First-principles data

a free-standing (-111) slab of monoclinic (P21/c) HfO2 with 6 cation layers (bare slab, 2 La_Hf + 1 V_O per 44 Å² cell, La in the 2nd cation layer) was studied in r²SCAN on r²SCAN+rVV10 geometries (remark: the same calculation in r2SCAN+rVV10 missed its lab check), where its segregation energy, E(La at site) − E(La at slab centre) equals -0.246 eV per La.